Within rev-vdW-DF2//r²SCAN+rVV10, AlMe3 adsorbed on Si(100)-(2×1), with one NH2 and one H on each dimer, and every NH2 on the same side of the row (adsorbed as the whole molecule, 0.85 per square nanometre) (remark: not checked against measurements) is found to have an adsorption energy (against half a free Al2Me6 molecule) of -0.78 eV. [Ag(OH)(H₂O)](aq) (linearly coordinated, singlet spin state) was studied in ωB97M-V/SMD//B3LYP-D4 with no outer waters, where its Wiberg bond order from Ag to hydroxide equals 0.34 and its Wiberg bond order from Ag to water equals 0.17. An N atom (in C12H29N3Ta; bonded to 2 C and Ta, and to Ti of the surface) of reacted Ta(NtBu)(NEt2)3 (split into C12H29N3Ta (on Si and Ti) and C4H10N (on Si and Ti)) on bare C54-TiSi2(001) (coverage 0.64 per nm²) was studied in RPBE ΔSCF on r²SCAN+rVV10 geometries (remark: its lab check passed, but had no case like this; the thin slab distorts; the surface is metastable, as it has a lower form; other products may be lower), where its core-level N 1s binding energy (from the Fermi level, calibrated to one measured line) equals 398.46 eV. The recoil ejection of N from the surface of pristine AlN(10-10) (kick 25° from the outward normal at a random open azimuth to the N atom, which has 3 N-Al bonds to the surface and is outermost, 0.93 nm² cell at 0 K) was studied in HSE06 on r²SCAN geometries (remark: not checked against measurements), where its frozen-atom removal energy (to take neutral N far away with every atom frozen) equals 8.84 eV. Within transition-state theory on ωB97M-V//r²SCAN+rVV10 with a CCSD(T) cluster correction, the reaction N-SiH2(NHtBu)* + NH3 → N-SiH2(NH2)* + tBuNH2 (co-reactant's ligand exchange; following N-H* + SiH2(NHtBu)2 → N-SiH2(NHtBu)* + tBuNH2; the grafted Si is bonded to one NH of the surface) on β-Si₃N₄(0001) with 6.0 surface NH₂ and 6.0 surface NH species per square nanometre (lateral cell area of 1.50 nm²) (remark: r2SCAN+rVV10 missed its lab check on barriers) is found to have a log10 of the rate constant of crossing the barrier in s⁻¹ (from the adsorbed state, 300 °C) of -1.9 and a log10 of the rate constant of crossing the barrier in s⁻¹ (from the adsorbed state, 400 °C) of 0.1. a free-standing (-111) slab of monoclinic (P21/c) HfO₂ with 6 cation layers (bare, doped with 1 La for Hf and 1 F for O per 44 Å² cell, dopants in the outermost cation layer) was studied in r²SCAN on r²SCAN+rVV10 geometries (remark: not checked against measurements), where its solution energy (taking up hexagonal La2O3 and HF and giving off monoclinic HfO2 and H2O) equals -2.445 eV per La and its change on doping in the vacuum-level step (face near the dopants minus far face) equals -0.99 eV. F⁻-assisted hydrolysis of the Si–O bond in Si(OSiH₃)₂F-OSiH₃ (SiO₂ cluster model) in aqueous solution (3 additional explicit water molecules, 1 M etchant, associative mechanism) was studied in ωB97M-V/SMD//B3LYP-D4 (remark: this method missed its lab check), where its gas-phase electronic part of the Gibbs energy barrier at 25 °C equals -80.8 kJ/mol, its continuum solvation part of the Gibbs energy barrier at 25 °C equals 58.1 kJ/mol, its zero-point part of the Gibbs energy barrier at 25 °C equals 2.7 kJ/mol, its thermal enthalpy part of the Gibbs energy barrier at 25 °C equals -8.5 kJ/mol and its entropic (-TΔS) part of the Gibbs energy barrier at 25 °C equals 76.5 kJ/mol. Within DFT (PBEsol), cubic Ir (space group Fm-3m, cubic) (uniaxial tension along [100] superimposed on a constant hydrostatic pressure of 8 GPa, other stress components relaxed, stress and strain relative to the hydrostatic state) is found to have a true tensile stress (at 1% tensile strain) of 5.28 GPa, a true tensile stress (at 2.5% tensile strain) of 12.9 GPa, a true tensile stress (at 5% tensile strain) of 24.6 GPa, a true tensile stress (at 7.5% tensile strain) of 34.6 GPa and a true tensile stress (at 10% tensile strain) of 42.7 GPa. the complex formed between Ga(C₂H₅)₃ and OH prior to the gas-phase abstraction yielding Ga(C₂H₄)(C₂H₅)₂ and H₂O (doublet state) was studied in ωB97X-D3(BJ), where its C-H distance (bond that the reaction breaks) equals 1.10 Å, its C-H Mayer bond order (bond that the reaction breaks) equals 0.97, its O-H distance (bond that the reaction forms) equals 2.95 Å and its O-H Mayer bond order (bond that the reaction forms) equals 0.00. Within r²SCAN ΔSCF on r²SCAN+rVV10 geometries, a Si atom (in C3H8ClOSi; bonded to O, C and Cl, and to O of the surface) of the adsorbed product of the step O-Si(nPr)Cl2* + H2O → O-Si(nPr)Cl(OH)* + HCl (earlier: Si(nPr)Cl3 binds at O-H and loses Cl as HCl) on non-crystalline SiO₂ carrying 4.1 OH per nm² of surface (surface concentration Γ = 0.69 nm⁻²) (remark: not checked against measurements; one small patch, and a learned potential made the glass; the surface is metastable, as it has a lower form; the product may have lower forms) is found to have a core-level Si 2p3/2 binding-energy shift (relative to Si bonded to C and 3 Cl in gaseous Si(nPr)Cl3) of -0.82 eV, an initial-state part of the Si 2p3/2 shift (relative to Si bonded to C and 3 Cl in gaseous Si(nPr)Cl3) of -0.60 eV and a final-state (screening) part of the Si 2p3/2 shift (relative to Si bonded to C and 3 Cl in gaseous Si(nPr)Cl3) of -0.22 eV. RuO* → Ru* + O* on Ru(0001) was studied in harmonic transition-state theory on RPBE//rev-vdW-DF2, where its log10 of the forward rate constant in s⁻¹ (200 °C) equals 5.3, its log10 of the forward rate constant in s⁻¹ (300 °C) equals 6.5, its log10 of the forward rate constant in s⁻¹ (400 °C) equals 7.3 and its log10 of the backward rate constant in s⁻¹ (300 °C, per site at unit coverages) equals 6.0. an isolated neutral Be–Xe atom pair (lowest-energy electronic state found) was studied in scalar-relativistic r²SCAN, where its highest occupied orbital energy (0.4 Å apart) equals -2.17 eV, its highest occupied orbital energy (0.45 Å apart) equals -1.32 eV, its highest occupied orbital energy (0.5 Å apart) equals -2.83 eV, its highest occupied orbital energy (0.6 Å apart) equals -2.70 eV, its highest occupied orbital energy (0.7 Å apart) equals -2.42 eV and its highest occupied orbital energy (0.8 Å apart) equals -2.52 eV. Within PBEsol on r²SCAN+rVV10 geometries, the 4-cation-layer unsupported (101) slab of anatase TiO₂ (space group I41/amd) (2×1 lateral supercell (A = 39 Å²), top and bottom surfaces each carrying 4 H₂O) (remark: not checked against measurements; these methods wrongly put other TiO2 phases below rutile) is found to have an energy relative to the bulk rutile (P42/mnm) phase and free H2O at 0 K of -307.2 meV per cation and an energy of the crystal that it was cut from relative to the bulk rutile (P42/mnm) phase of -63.4 meV per cation. Within DFT (PBEsol), Ca and Sn co-doped wurtzite GaN (12.5% and 12.5% of cation sites, respectively) (zero stress, one Ga₃₆Ca₆Sn₆N₄₈ special quasirandom structure (SQS)) (remark: not checked against measurements; the gap is narrow, which makes responses unsure) is found to have an electromechanical coupling kt² of 3.5 %. gaseous cyclo[CH(SiH3)CHCHCHCH] (N₂ bath gas at 100 Pa, reactant at 10 Pa) was studied in unimolecular rate theory on PBE0-D3(BJ) (remark: the same calculation in ωB97M-V missed its lab check on main-group rates; faster routes may be missing), where its log10 of an upper bound on the total one-step unimolecular decomposition rate in s⁻¹ (100 °C) equals -21.0, its log10 of an upper bound on the total one-step unimolecular decomposition rate in s⁻¹ (200 °C) equals -12.6, its log10 of an upper bound on the total one-step unimolecular decomposition rate in s⁻¹ (300 °C) equals -7.1, its log10 of an upper bound on the total one-step unimolecular decomposition rate in s⁻¹ (400 °C) equals -3.3 and its temperature at which an upper bound on the total one-step unimolecular decomposition rate reaches 0.01 s⁻¹ equals 445 °C. Within CCSD(T)//PBE0-D3(BJ), the gas-phase reaction Ru(dmpd)2 → Ru(CH3C(CH2)CHC(CH2)CH2) + Hdmpd (Hdmpd: 2,4-dimethyl-1,3-pentadiene, dmpd: 2,4-dimethylpentadienyl) (remark: the same calculation in ωB97M-V missed its lab check on main-group barriers; the saddle lies below the separated products) is found to have an activation enthalpy at 298 K (one step) of 268.7 kJ/mol. Within B2GP-PLYP-D3(BJ)//ωB97X-D3(BJ), the gas-phase dissociative ionization e⁻ + SiCpF → SiCp + F⁺ + 2 e⁻ (remark: not checked against measurements) is found to have a thermochemical threshold energy at 0 K of 23.66 eV. the splitting of CH₃* into CH₂* and H* on the (111) face of rhodium already carrying 6.0 CH₃ per square nanometer (lateral cell area: 1.01 nm²) was studied in r²SCAN+rVV10//rev-vdW-DF2 (remark: the same calculation in rev-vdW-DF2 missed its lab check on clean surfaces' barriers; the search may have missed a lower arrangement of the layer; the slab's lower magnetic state isn't used), where its activation barrier from the adsorbed reactant equals 0.50 eV, its reverse activation barrier from the separately adsorbed products equals 0.59 eV and its energy of the transition state less that on the clean surface, both relative to the gas equals 0.28 eV. P on Ca's site in CaF2 (space group Fm-3m) was studied in r2SCAN meta-GGA (remark: this charge state isn't settled), where its Bader charge of the P atom (defect charge -4) equals -1.35 e and its Bader charge of the P atom (defect charge -5) equals -2.02 e. Within ωB97M-V without VV10//ωB97X-D3(BJ), gaseous Co(SiCl3)(CO)4 (name: tetracarbonyl(trichlorosilyl)cobalt) (remark: not checked against measurements) is found to have a mean static electronic polarizability of 22.1 Å³. The V_{As}–Hᵢ pair in GaAs (charge state +1, total spin 1/2, point group approx. Cs) was studied in DD-PBE0 on HSE06 geometries (remark: this charge is never the stable one), where its net spin on all the As atoms equals 0.30 electrons, its net spin on all the Ga atoms equals 0.61 electrons and its net spin on all the H atoms equals 0.09 electrons. hexagonal Rh₅B₄ (space group P6₃/mmc, hexagonal) was studied in rev-vdW-DF2 (remark: not checked against measurements; has imaginary modes), where its harmonic free energy of formation at 200 °C equals -0.389 eV/atom, its harmonic free energy of formation at 300 °C equals -0.394 eV/atom and its harmonic free energy of formation at 400 °C equals -0.399 eV/atom. Within scalar-relativistic MP2, an isolated neutral P–Pd atom pair (lowest-energy spin-unrestricted solution found) (remark: unlike r2SCAN's) is found to have a net number of unpaired spins (0.3 Å apart) of 1, a net number of unpaired spins (1.5 Å apart) of 1, a net number of unpaired spins (1.6 Å apart) of 1, a net number of unpaired spins (1.8 Å apart) of 1 and a net number of unpaired spins (2 Å apart) of 1. One CH4 molecule in Si₃₂C₁₆O₄₈H₃₂ supercell representing OSG (SiCOH) with one CH₂ bridge per three oxygen bridges (site of lowest insertion energy in one supercell, nearest atom of the unperturbed glass 2.81 Å from its center, tightest contact H–H 2.49 Å) was studied in r²SCAN+rVV10 (remark: not checked against measurements; the glass is a bond-switching model), where its solution energy (from the free gas, negative if bound) equals -0.29 eV and its zero-point correction to the solution energy equals 0.03 eV.